amorphous form of Ga2O3, Ga atom (with a share of the trapped electrons; neighbours O at 1.81, 1.92 and 1.95 Å; nearest metal Ga at 2.45 Å; 4.79 Å from the defect) at interstitial H (charge -1; as a hydroxyl; nearest metals Ga at 2.4 Å, Ga at 2.5 Å, Ga at 2.7 Å, Ga at 2.9 Å and Ga at 3.2 Å) by r2SCAN meta-GGA (remark: a learned potential made the glass; metals trap two of the electrons; includes a lasting rearrangement of the glass) => excess s-electron population in the atomic sphere over that of the same atom in the absence of the defect 0.07
bare Si(001)-2×1 surface, reaction PH3(g) → PH2* + H* (dissociative adsorption) at neighbouring atoms of two dimers in one row (bare Ge and bare Ge), A = 2.36 nm² per surface cell by rev-vdW-DF2//r²SCAN+rVV10 (remark: r2SCAN+rVV10 missed its lab check on barriers; a state with two lone dangling bonds may have a lower, spin-polarized form; the adsorbed state is at another site) => ΔE‡ (from the adsorbed state) 0.86 eV
oxygen vacancy with incorporated nitrogen near the interface between amorphous SiO2 and the amorphous InGaZnO4 beneath it, a-InGaZnO4 side of interface 1, d = 6.4 Å by HISS (remark: one site in one model; a nearby site is lower; a lower state of another sort isn't counted; a lower structure may be missing; the defect moves or rebonds away from this site; includes a wider rearrangement of the stack; an unsure charge correction; not checked against measurements) => binding energy with respect to atomic N (positive = exothermic binding) at EF = EV of amorphous InGaZnO4 11.19 eV
AlSb (space group F-43m) doped with 5.4×10²⁰ cm⁻³ C occupying 3.12% of the Sb sublattice, regular array of uncharged dopant atoms, r2SCAN+rVV10-optimized cell of the undoped host, spin-orbit effects omitted by TASK on r²SCAN geometries (remark: not checked against measurements) => EV(doped) − EV(undoped) with the host cores aligned 0.062 eV, spectral weight retained by the valence band edge 95 %, C contribution to the valence band maximum 0.8 %, ΔEC on doping (host-core aligned) 0.008 eV, conduction-band-edge spectral weight after doping 85 %, C character at the bottom of the conduction band 3.1 %
the gas-phase oxidative addition Rh(CH2CHCH2)(CO)2 + SiH4 → RhH(CH2CHCH2)(SiH3)(CO)2 by transition-state theory with Eckart tunneling on ωB97M-V//ωB97X-D3(BJ) (remark: this method missed its lab check on rates; a lower saddle may exist; part of the path wasn't followed, so the barrier may be higher; may be far slower at low pressure) => log10 of the per-collision reaction probability at 100 °C in the high-pressure limit -5.8, log10 of the per-collision reaction probability at 200 °C in the high-pressure limit -5.5, log10 of the per-collision reaction probability at 300 °C in the high-pressure limit -5.3, log10 of the per-collision reaction probability at 400 °C in the high-pressure limit -5.1
antiparallel bilayer of CdI2-type PbCl2 in AbC CbA stacking, site order: bottom to top, uppercase = anion by DFT-LDA (remark: not checked against measurements) => E_tot − E_tot(AbC AcB stacking) 81.57 meV per unit cell, interlayer distance between facing atomic planes 3.514 Å
Cl diffusion along the Σ3(111)[1-10] symmetric tilt GB in fcc Cu by DFT (PBEsol) (remark: the same calculation in r2SCAN missed its lab check) => segregation energy from the Cu lattice interior, most stable bulk site as reference (negative = stable segregation) 0.00 eV
rhombohedral AlLaO3, point defect Ca_La, overall spin moment 1 μB when the defect charge is 0, 0 μB when it is -1 by HISS + one-dimensional multiphonon theory with HSE06 coupling (remark: from an extrapolated curve; near or past the s-wave limit, so it only shows fast capture; such values missed their lab check badly, and real capture can be far faster) => direct multiphonon hole capture cross-section at room temperature, charge state -1 2.4e-14 cm²
step CH3CH(CH3)OH* → CH3CH(CH3)O* + H* on hfac-precovered Ru(0001) (1.3 hfac/nm²), 1.59 nm² cell, hfac: hexafluoroacetylacetonate by r²SCAN+rVV10//rev-vdW-DF2 (remark: the same calculation in rev-vdW-DF2 missed its lab check on clean surfaces' barriers; the barrier may be too high, as the path starts above the reactants' lowest state; any barrier to entering the layer is left out) => transition-state energy referenced to the vapor-phase reactant -0.48 eV
amorphous Ga-Zn oxide (Ga:Zn = 5:1), Ga atom (bonded to 5 O; 3.99 Å from the defect) at an O vacancy holding one H (charge -1; as H on metal; the missing O was bonded to 2 Ga and 1 Zn; nearest metals Ga at 1.6 Å, Ga at 1.6 Å, Zn at 2.3 Å, Ga at 2.9 Å and Ga at 3.1 Å) by r2SCAN meta-GGA (remark: such values missed their lab check; a learned potential made the glass; metals trap two of the electrons) => gallium-71 quadrupolar coupling C_Q -8.9 MHz, asymmetry parameter of the nuclear quadrupole interaction 0.62
reaction Pt(CH3)3(Cp)* → Pt(CH3)2(Cp)* + CH3* on Si-terminated PtSi(011) (axes b < a < c) precovered with 3.8 N(CH3)2 per nm², in-plane cell area 1.58 nm² by harmonic transition-state theory on rev-vdW-DF2 (remark: this method missed its lab check on clean surfaces' barriers; may be too fast, as any rise to the separated fragments isn't counted) => log10 of the forward rate coefficient in s⁻¹ at 200 °C 2.0, log10 of the forward rate coefficient in s⁻¹ at 300 °C 3.8, log10 of the forward rate coefficient in s⁻¹ at 400 °C 5.0, log10 of the reactive sticking probability at 300 °C, assuming no blocking by the layer -10.3
intermediate of the gas-phase ligand exchange Ta((CH3)3CN)(N(CH3)2)3 + Al(CH3)2Cl → Ta((CH3)3CN)(N(CH3)2)2Cl + Al(N(CH3)2)(CH3)2, singlet spin state, old bonds retained alongside the new by r²SCAN-D4//ωB97X-D3(BJ) (remark: not checked against measurements) => ΔH_298 with respect to the isolated reactants -142.7 kJ/mol